First-principles data

monoclinic PdAu$_2$Sn$_4$ [C2/m], (010) facet, 6.3 Å film; HSE12s; calculated VBM–CBM gap: 0.0 eV
monoclinic VInF$_3$ [C2/m], (110) facet, 11.1 Å film; r2SCAN; net magnetization: 0.5 Bohr magnetons per atom
Ca2Au4AgAl3 [C222]; r2SCAN; length of lattice vector a: 6.113 angstrom; b-axis lattice constant: 6.147 angstrom; lattice parameter c: 10.97 angstrom
Li2PdSb [F-43m], neutral Pd vacancy, 32-atom cell; vdW-DF3-opt1; DOS within ~0.4 eV of E$_F$: 0.332 states/eV per atom
Ti4ZnN2 [Cmcm]; HISS; DOS within ~0.4 eV of E$_F$: 0.304 states/eV per atom
tetragonal Mn$_3$Co$_4$Ga [I4/mmm], (100) facet, 9.9 Å film; HSEsol; net magnetization: 2.2 Bohr magnetons per atom
cubic Sc$_3$Ga [Pm$\bar{3}$m]; r2SCAN; DOS within ~0.4 eV of E$_F$: 1.339 states/eV per atom
InGa2Al3As6 [Pmm2], neutral In-on-As antisite (next to 4 Al), 24-atom cell; mBJ; calculated maximum gap around the Fermi energy: 0.435 eV; calculated HOMO-LUMO energy gap ΔE$_{HL}$: 0.000 eV